Simulation summary

[revPBE] tetragonal BiOCl in P4/nmm, No. 129 (remark: it relaxed far from the starting structure): highest phonon at Γ with LO-TO splitting = 503 cm⁻¹
[HSEsol] rock-salt EuTe: highest phonon at Γ with LO-TO splitting = 143 cm⁻¹, LO phonon at Γ = 143 cm⁻¹ [expt.: EuTe (phase not stated): zone-centre LO phonon = 145 cm⁻¹ (1.8 K, resonant Raman scattering)]
[r2SCAN+D3] CdCl2 in R-3m, No. 166: highest phonon at Γ with LO-TO splitting = 237 cm⁻¹
[PBEsol+U, on the crystal relaxed again in that, with a U of 3.9 eV on Mn] rutile MnF2 in P42/mnm, No. 136: highest phonon at Γ with LO-TO splitting = 480 cm⁻¹